DFT results

baddeleyite-type HfO2, interstitial iron, charge +2, spin 2, about Ci symmetry, nucleus: Hf with 7 O at 2.04 to 2.24 Å and 1 Fe at 2.54 Å, 2.54 Å from the atom with the most spin, mean of 2 alike; DD-PBE0 on HSE06 geometries (remark: hardly checked against measurements for such a metal; the isotropic part lacks core polarization); ¹⁷⁷Hf Fermi contact hyperfine interaction -4.02 MHz; ¹⁷⁷Hf anisotropic hyperfine parameter b (A∥ = a + 2b) -0.24 MHz